Computed values

formula	system	method	remark	result
(0001)-oriented wurtzite-type Al0.67Sc0.33N between Ru(0001) electrodes at zero bias	8 cation layers thick, ordered alloy with zigzag minority-cation chains, hcp Ru strained to match the film, single domain, abrupt interfaces	PBEsol with a finer k-mesh on r2SCAN+rVV10 geometries	the same calculation in r2SCAN+rVV10 missed its lab check; includes any change in the interface's bonding	electron barrier change ΔΦn upon polarization switching (away from the electrode minus toward it) -0.27 eV
ClF3 on am-SiO2 with a surface OH concentration of 4.1×10¹⁴ cm⁻²	adsorbed without dissociation, 0.69/nm²	r2SCAN+rVV10	this method missed its lab check; one small patch, and a learned potential made the glass; the surface is metastable, as it has a lower form	E_ads (negative for stable adsorption) -0.76 eV
the gas-phase reaction SiHMe3 + H2O → SiHMe2(OH) + CH4	-	ωB97M(2)//PBE0-D3(BJ)	not checked against measurements; the barrier from the reactants' complex may be much higher	HTS − ΣH(separated reactants) at 298 K, one step 196.4 kJ mol⁻¹
zircon-type hafnium(IV) silicate	Si_Hf, in the q = -2 charge state	r²SCAN	such values missed their lab check	O 1s BE(defective) − BE(pristine), initial state only, single atom, higher-valued of 2 kinds of site at 2.6 Å from the defect centre -1.36 eV; O 1s initial-state CLS (binding-energy scale, perfect-crystal reference) of one atom at a distance of 2.8 Å from the defect centre -1.47 eV; O 1s initial-state CLS (binding-energy scale, perfect-crystal reference) of one atom at a distance of 3.7 Å from the defect centre -0.40 eV
low-density amorphous InGaZnO4 (4.75 g/cm³)	O atom (bonded to 2 In and 1 Ga at 1.86 to 2.15 Å), quenched, defect-free, sample ID 4	r²SCAN	such values missed their lab check; a learned potential made the glass	electric quadrupole coupling constant C_Q of the O-17 nucleus 6.06 MHz; EFG asymmetry parameter η 0.54
CH2CNCH on Al/Ir-terminated IrAl(110)	-	rev-vdW-DF2	-	q_Bader(ads) -0.70 e; ΔWF on adsorption, 1.02 nm² per adsorbate -0.35 eV; harmonic ν_max of the adsorbate 3033 cm^-1
an isolated pair of neutral Na and Pb atoms	lowest electronic state found, head-on collision, by centre-of-mass energy	scalar-relativistic ωB97M-V	not checked against measurements	distance of closest approach at 300 eV 0.791 angstrom; distance of closest approach at 1000 eV 0.554 angstrom; distance of closest approach at 3000 eV 0.3809 angstrom
HfO2 on (0001) GaN	Hf atom (bonded to 4 O at 1.96 to 2.18 Å and 2 N at 2.29 to 2.53 Å; 1.0 Å into the amorphous HfO2 from the interface at the N face (000-1) of GaN) in a stack	HSE06 ΔSCF	atoms' shifts narrowly missed their lab check; one small model of the interface; the frozen core made Hf's shifts 21% too large in test molecules	Hf 4f CLS vs. mean BE inside a-HfO2 0.13 eV